- La4Co3O9 (Pnma): r2SCAN formation energy per atom -2.71 eV/atom
- Cu2GeSe2S (Imm2): r2SCAN+rVV10 mass density 5.35 g/cm^3, E_compound − E_competing phases 33 meV per atom, cohesive energy (E_coh) 3.76 eV/atom, N(E_F) 0.15 per eV per atom
- Zn15V16SbO48 (P1): r2SCAN+U formation energy per atom -2.14 eV/atom
- Ag2HgGeTe2S2 (C2), Cu on Hg's site: r2SCAN+rVV10, against HSE06's band edges E_A − E_V 0.07 eV, ionization energy of the deepest defect level, measured from the nearer band edge 0.07 eV
- Ba2NpNbO6 (C2/m), (31-1) face: r2SCAN ionization energy 2.75 eV
- Ag2MgGeS4 (I-4): G0W0 with spin-orbit coupling calculated E_g 2.65 eV
- Co5Ni (P-62m): r2SCAN+rVV10 Wulff shape elongation 1, flatness of the Wulff construction 1.02, largest {hkl} Wulff area fraction 29 %, weighted surface energy of the Wulff shape 2.861 J m⁻², formation energy of a 5 nm nanoparticle 0.238 eV/atom, sphericity of the equilibrium crystal shape 0.97
- Mg4InAl3Cr4S16 (P2/m): HSE06 calculated E_g 2.63 eV
- Sn4SbTe7 (P-3m1): vdW-DF3-opt2 formation energy per atom -0.20 eV/atom
- Sr4Bi2O (I4mm), Y on Sr's site: the study of a defect (r2SCAN+rVV10, against HSE06's band edges) formation energy of the defect with the Fermi level at mid-gap, under growth conditions that favour it -0.02 eV, mid-gap defect formation energy minimised over sites and allowed chemical potentials -0.02 eV
- Pt4Si (P4/nmm), (113) face: r2SCAN E_vac − E_F 5.49 eV
- RhAu7 (Fm-3m), (110) surface: r2SCAN+rVV10 surface energy 1.57 J m⁻²
- Zr18BeC12 (Cm), ISPIN = 1: r2SCAN mass density 6.21 g/cm^3, cohesive energy (E_coh) 7.13 eV/atom, N(E_F) 0.485 per eV per atom
- Cu8SnGe7O8N8 (Cm): r2SCANh formation energy per atom -0.62 eV/atom
- ScZnGa2 (P4/mmm): LDA mass density 6.67 g/cm^3, E_compound − E_competing phases -3 meV per atom, N(E_F) 0.28 per eV per atom
- In3PTe3 (Pmn2_1): r2SCAN+rVV10 atomic volume 32.7 Å³/atom